Simulation summary

## Al₃Co₃Ti₂ [P4̄m2], ε_biax = +0.75% in the (001) plane
PBE results
volume per atom: 13.4 Å3/atom

## TaNbCN [P3m1], +1% uniaxial strain along [1-100]
r²SCAN results
mean density of states in a window of roughly ±0.2 eV centred on E_F: 0.510 states/eV per atom
mean Fermi velocity ⟨v_F⟩: 3.767 10⁵ m/s